transition-state theory on HSE06-D3(BJ)//r2SCAN+rVV10 predicts that the reaction [C2H5O]* + MoO2Cl2 → Cl* + [C2H5O]MoO2Cl at a full inhibitor layer of ethanol (bound by EtOH + OH* → C2H5O* + H2O; 4.7 per nm²) on a-Ta2O5 with an OH site density of 4.7 sites/nm² (10 Pa gas pressure, 1.27 nm² cell) (remark: not checked against measurements; from a constrained structure, not a true saddle; one patch of a glass that a learned potential made; the products lie above the transition state; the slab has a lower form; with estimated vibrations) has an Arrhenius activation energy referenced to the adsorbed state at 400 °C of 0.38 eV, a common logarithm of the forward reaction rate coefficient (per second, from the adsorbed state) at 400 °C of 10.4 and a log10 of the reaction probability at 400 °C of -1.7.
ωB97M-V/SMD//B3LYP-D4 predicts that SiCl2(OH)-Cl + H3O⁺(aq) (acid hydrolysis, Si–Cl cleavage) (extra explicit waters: 3, etchant: 1 M, mechanism: associative) (remark: this method missed its lab check; the change with temperature is unreliable; probably too high, as the hydronium must stay beside the bond) has a Gibbs free energy barrier at 80 °C (largest rise from the reactants or any preceding minimum) of 82.8 kJ mol⁻¹, a base-10 logarithm of the per-bond Eyring rate in s⁻¹ at 80 °C and an etchant concentration of 1 mol L⁻¹ of 0.6, a Gibbs free energy barrier at 160 °C (largest rise from the reactants or any preceding minimum) of 99.4 kJ mol⁻¹ and a base-10 logarithm of the per-bond Eyring rate in s⁻¹ at 160 °C and an etchant concentration of 1 mol L⁻¹ of 1.0.